Simulation summary

Calculations on tetragonal BaFe₂PAs (space group I4mm) (-0.75% axial strain in the [100] direction) with hybrid DFT (HSE06) yield a theoretical band gap of 0.00 eV.

Calculations on trigonal La₂N (space group P3̄m1) with r²SCAN+rVV10 yield a theoretical band gap of 0.00 eV.

With hybrid DFT (HSE06), we obtain for rhombohedral NiMoO₃ (space group R3̄) ((0001) in-plane biaxial strain of -1%) (remark: doubtful: the run may have ended in a false, metastable or unconverged electronic or spin state) a theoretical band gap of 0.00 eV.

Calculations on monoclinic ordered Ge₀.₈₇₅Si₀.₁₂₅ (space group Cm) (shear strain of +2.25% between the [100] and [010] directions) with DFT (LDA) (remark: doubtful: the gap is so narrow that the bands may be crossed or inverted) yield a theoretical band gap of 0.12 eV.